Calculated properties

r2SCAN predicts that orthorhombic BaNi5P3 [Cmcm, #63] has a ΔE_f of -0.72 eV per atom.
r²SCAN+rVV10 predicts that triclinic Cl4CuPd [P-1, #2] has a ΔE_f of -0.74 eV per atom.
r2SCAN gives Bi3ScTi3O12 [Pc] a per-atom electron population of the occupied Bi(6s) states of 1.8, a barycentre of the filled part of the Bi 6s band referenced to the valence band edge E_v of -8.10 eV, a per-atom electron population of the occupied Bi(6p) states of 1.3, a barycentre of the filled part of the Bi 6p band referenced to the valence band edge E_v of -3.79 eV, a per-atom electron population of the occupied Sc(3d) states of 1.1 and a barycentre of the filled part of the Sc 3d band referenced to the valence band edge E_v of -3.22 eV.
r2SCAN gives tetragonal Au4Ba2InSn3 [P-4m2, #115] a mean Ba Bader volume of 27.1 Å³, a mean Au Bader volume of 28.1 Å³, a mean In Bader volume of 22.9 Å³ and a mean Sn Bader volume of 24.3 Å³.
HSE06 gives monoclinic MgMn2O8P2 [C2/c, #15] a calculated energy band gap of 4.75 eV.
r2SCAN gives orthorhombic AgCTh3 [Cmcm, #63] a DOS at E_F with SOC of 0.80 per eV per atom.
r²SCAN+rVV10 gives CuAl2Se3I [Cm] a magnitude of the I quadrupole coupling constant of 698 MHz and a highest pure quadrupole resonance frequency of iodine of 188 MHz.
r²SCAN+rVV10 gives tetragonal AcOTl2 [P4/nmm, #129] a V_zz(Ac) of 3.56 ×10²¹ V/m², an EFG asymmetry parameter η at the Ac site of 0.00, a V_zz(O) of 0.67 ×10²¹ V/m², an EFG asymmetry parameter η at the O site of 0.00, a magnitude of the O quadrupole coupling constant of 0.414 MHz and a highest pure quadrupole resonance frequency of oxygen of 0.124 MHz.
r2SCAN gives orthorhombic Ag4FS2 [Cmcm, #63] an ε″ (interband, 3 eV) of 4.1 and an ε″ (interband, 5 eV) of 5.8.
r2SCAN predicts that tetragonal Al3Ti4Zn [P4/mmm, #123] has a C11 of 221 GPa, a C12 of 46.5 GPa, a C13 of 87.6 GPa, a C33 of 182 GPa, a C44 of 118 GPa and a C66 of 45.0 GPa.
r2SCAN predicts that rhombohedral Ir3La2Si [R-3m, #166] has a width of the photon-energy range with hyperbolic dispersion of 0.00 eV and an interband ε_2 averaged over 800–2500 nm of 39.
r²SCAN+U predicts that monoclinic Bi2InNiO6 [Pc, #7] has a V_zz(Ni) of -1.99 ×10²¹ V/m², an EFG asymmetry parameter η at the Ni site of 0.84, a magnitude of the Ni quadrupole coupling constant of 7.79 MHz, a highest pure quadrupole resonance frequency of nickel of 4.33 MHz, a V_zz(In) of -4.93 ×10²¹ V/m² and an EFG asymmetry parameter η at the In site of 0.54.
r2SCAN predicts that rhombohedral AmBe2F8K2 [R-3m, #166] has a cell volume per atom of 13.3 Å³ per atom.
r2SCAN gives orthorhombic InPtRhZn [Pmmm, #47] an ε″ (interband, 0.5 eV) of 72, an ε″ (interband, 0.75 eV) of 50, an ε″ (interband, 1 eV) of 23, an ε″ (interband, 1.25 eV) of 19, an ε″ (interband, 1.5 eV) of 20 and an ε″ (interband, 2 eV) of 16.
r2SCAN predicts that orthorhombic La2MnS5Sc [Cmc2_1, #36] has a B_0 of 74 GPa.
r2SCAN gives MgZrAu2Zn2 [P-3m1] a magnitude of the Zr quadrupole coupling constant of 20.1 MHz, a highest pure quadrupole resonance frequency of zirconium of 6.02 MHz, a V_zz(Zn) of 9.07 ×10²¹ V/m², an EFG asymmetry parameter η at the Zn site of 0.00, a magnitude of the Zn quadrupole coupling constant of 26.8 MHz and a highest pure quadrupole resonance frequency of zinc of 8.03 MHz.
r2SCAN predicts that cubic IrMgSn [F-43m, #216] has a cell volume per atom of 20.2 Å³ per atom.
r2SCAN gives tetragonal AuSn3Sr2Zn4 [P-4m2, #115] a mean Sr Bader volume of 20.0 Å³, a mean Au Bader volume of 27.8 Å³, a mean Zn Bader volume of 18.5 Å³ and a mean Sn Bader volume of 29.8 Å³.
r2SCAN predicts that tetragonal CoNi12V3 [P4/mmm, #123] has an electronic density of states at the Fermi level N(E_F) of 0.68 per eV per atom.
r2SCAN predicts that ruthenium-99 Mössbauer spectra of monoclinic RhRuTa2 [C2/m, #12] has an isomer shift (IS) at the Ru site relative to Ru metal of 0.03 mm/s, an electric quadrupole interaction parameter eQV_zz for ruthenium of -0.24 mm/s, a V_zz(Ru) of -3.12 ×10²¹ V/m² and an EFG asymmetry parameter η at the Ru site of 0.87.
r2SCAN gives orthorhombic CsF5MgRb2 [Immm, #71] a magnitude of the Rb quadrupole coupling constant of 17.0 MHz, a highest pure quadrupole resonance frequency of rubidium of 8.54 MHz, a V_zz(Mg) of 0.57 ×10²¹ V/m², an EFG asymmetry parameter η at the Mg site of 0.45, a magnitude of the Mg quadrupole coupling constant of 2.75 MHz and a highest pure quadrupole resonance frequency of magnesium of 0.796 MHz.
r2SCAN gives Y2Ni2Al [Immm] an ε″ (interband, 0.5 eV) of 67, an ε″ (interband, 0.75 eV) of 44, an ε″ (interband, 1 eV) of 37, an ε″ (interband, 1.25 eV) of 27, an ε″ (interband, 1.5 eV) of 21 and an ε″ (interband, 2 eV) of 18.
r2SCAN gives monoclinic K2LiNbO4 [P2_1/c, #14] a convex hull distance ΔE_hull of 18 meV per atom, a cohesive energy of 5.09 eV per atom and a mass per unit volume of 3.09 g/cm³.
r2SCAN predicts that tetragonal Pt12RhSb3 [P4/mmm, #123] has a mean net atomic charge of Rh from Bader analysis of 0.23 e, a mean net atomic charge of Pt from Bader analysis of -0.28 e and a mean net atomic charge of Sb from Bader analysis of 1.04 e.
r2SCAN predicts that tetragonal BCuHg2Se4 [I-4, #82] has a C16 of -0.4 GPa.
r2SCAN gives cubic H2Yb [Fm-3m, #225] a 450 nm reflectance of 11 %, a 550 nm reflectance of 6 %, a 633 nm reflectance of 24 % and a 650 nm reflectance of 29 %.
r2SCAN predicts that monoclinic Al2Au8In [C2/m, #12] has a mean net atomic charge of Au from Bader analysis of -0.60 e, a mean net atomic charge of In from Bader analysis of 0.86 e and a mean net atomic charge of Al from Bader analysis of 1.98 e.
r2SCAN predicts that trigonal AlCa2Ga6 [P-3m1, #164] has a magnitude of the Ga quadrupole coupling constant of 20.1 MHz, a highest pure quadrupole resonance frequency of gallium of 10.9 MHz, a V_zz(Al) of -0.89 ×10²¹ V/m², an EFG asymmetry parameter η at the Al site of 0.00, a magnitude of the Al quadrupole coupling constant of 3.15 MHz and a highest pure quadrupole resonance frequency of aluminum of 0.946 MHz.
r²SCAN with spin–orbit coupling predicts that rhombohedral Fe4GaGe3 [R3, #146] has a magneto-crystalline anisotropy energy density K_MCA of 0.50 MJ/m³, a magnetic anisotropy energy (MAE) of 0.081 meV per magnetic atom, an anisotropy field of 1.5 T, a hardness parameter κ of 0.92, a theoretical limit of the magnetic energy product (BH)_max of 147 kJ/m³ and a net spin magnetization of 0.86 T.
r2SCAN gives tetragonal AuCu3Ge4La2 [P-4m2, #115] an ε″ (interband, 0.5 eV) of 76, an ε″ (interband, 0.75 eV) of 45, an ε″ (interband, 1 eV) of 27, an ε″ (interband, 1.25 eV) of 18, an ε″ (interband, 1.5 eV) of 15 and an ε″ (interband, 2 eV) of 20.
r2SCAN gives tetragonal B2Hf2MoRu5 [P4/mbm, #127] a Hf 5d partial density of states at the Fermi level per eV per Hf atom of 0.15, a Mo 4d partial density of states at the Fermi level per eV per Mo atom of 0.65, a Ru 4d partial density of states at the Fermi level per eV per Ru atom of 0.18 and a B 2p partial density of states at the Fermi level per eV per B atom of 0.045.
r2SCAN gives triclinic Ba13In2 [P-1, #2] a V_zz(In) of 5.70 ×10²¹ V/m², an EFG asymmetry parameter η at the In site of 0.26, a magnitude of the In quadrupole coupling constant of 106 MHz and a highest pure quadrupole resonance frequency of indium of 17.6 MHz.